Within r²SCAN+rVV10, the reaction O-H* + AlMe2(OiPr) → O-AlMe2* + iPrOH (AlMe2(OiPr) = isopropoxodimethylaluminium) at a full inhibitor layer of (dimethylamino)trimethylsilane (bound by SiMe3(NMe2) + H* → SiC3H9* + C2H7N; 2.8 per nm²) on amorphous SiO₂ surface with an OH density of 4.1 nm⁻² (supercell area of 1.45 nm²) (remark: one patch of a glass that a learned potential made; the slab has a lower form) is found to have a QTAIM charge of the reacting H atom at the transition state of 0.63 e and a QTAIM charge of the reacting Al atom at the transition state of 2.48 e.